First-principles data

[binary-encounter-Bethe (BEB) theory on Hartree-Fock orbitals with an ωB97M-V threshold] gaseous AlH3(CO), name: carbonyltrihydridoaluminium (remark: not checked against measurements): total cross section for ionization by electron impact at 12 eV = 0.394 Å², total cross section for ionization by electron impact at 15 eV = 1.44 Å², total cross section for ionization by electron impact at 20 eV = 3.04 Å², total cross section for ionization by electron impact at 30 eV = 5.31 Å², total cross section for ionization by electron impact at 50 eV = 6.83 Å², total cross section for ionization by electron impact at 70 eV = 7.01 Å²
[ωB97M-V/C-PCM//B3LYP-D4] reaction Ge(GeH3)2(OH)-GeH3 + HF2⁻ (Ge-Ge cleavage, aqueous, Ge cluster model), 3 further explicit waters, etchant at 1 mol/L, direct path with no adduct (remark: this method missed its lab check; the change with temperature is unreliable; ωB97M-V's barriers for Ge and SiGe are far above those from measured etch rates): log₁₀(k_TST/s⁻¹) per bond (80 °C, [etchant] = 1 M) = -8.5
[r2SCAN+rVV10] bare (100) face of TiN, Mo atom (bonded to 5 Cl, and to N of the surface) of intact adsorbed MoCl5, coverage 0.86 per nm² (remark: may be in another magnetic state): minimum Mo–Cl bond length = 2.34 Å, maximum Mo–Cl bond length = 2.45 Å, length of the Mo-N bond to the substrate = 2.24 Å, vertical offset Δz from the highest non-H atom of the pre-adsorption surface = 2.3 Å
[optB88-vdW//r2SCAN+rVV10] amorphous SiO2 with 4.1 OH/nm², reaction RuCpEt(CO)2 → Ru(C5H5)Et(CO)* + CO (RuCpEt(CO)2 = dicarbonyl(cyclopentadienyl)(ethyl)ruthenium), 1.45 nm² cell (remark: r2SCAN+rVV10 missed its lab check on barriers; one patch of a glass that a learned potential made; the slab has a lower form): ΔE‡ (from the adsorbed state) = 2.34 eV, transition-state energy referenced to the reactants at infinite separation = 1.02 eV
[ωB97X-D3(BJ)] ligand-exchange intermediate for MoO2Br2(g) + BH3(g) → MoH(O)2Br(g) + BH2Br(g), singlet, whose only reacting bonds are the old Mo-Br and the new Mo-H, off the path: separation of the boron and bromine atoms between which the reaction forms a bond = 4.43 Å, Mayer bond order (MBO) of the B–Br bond created during the reaction = 0.00
[TASK on r2SCAN+rVV10 geometries] polar o-phase (Pca21) ZrO2(001) with RhAl(110) top and bottom contacts shorted together, 8 cation planes thick, CsCl-type RhAl strained to fit the film, abrupt single-domain model, polarization counted from cubic fluorite (remark: the same calculation in HSE06 missed its lab check): electron Schottky barrier height with polarization pointing away from the interface = 1.93 eV, conduction-band offset from the electrode Fermi level (P toward the interface) = 2.22 eV, EF − EV at the interface that the polarisation points away from = 3.19 eV, hole injection barrier at the electrode to which the polarization points = 2.90 eV
[r2SCAN on HSE06 geometries] β-silicon nitride (No. 176), substitutional B impurity at the Si site, charge 0, spin 1/2, about Cs symmetry, nucleus: Si with 4 N at 1.73 to 1.76 Å, 3.25 Å from the atom with the most spin, mean of 2 alike (remark: the isotropic part lacks core polarization): ²⁹Si isotropic hf coupling (Axx + Ayy + Azz)/3 = 5.13 MHz, axial spin-dipolar term b of the ²⁹Si A-tensor (A∥ = a_iso + 2b) = -0.50 MHz
[RPBE//r2SCAN+rVV10] germanium (100) surface in the 2×1 reconstruction with one hydrogen atom at each end of every dimer, etch step (*Ge)2(*GeH)GeH + HF(g) → (*Ge)2(*GeH)GeF + H2(g) (HF replacing H), 1.28 nm² cell (remark: r2SCAN+rVV10 missed its lab check on barriers): intrinsic activation barrier (referenced to the adsorbed reactants) = 1.38 eV, ΔE‡ measured from the separated reactants = 1.40 eV, reverse activation barrier with respect to the adsorbed final state = 1.70 eV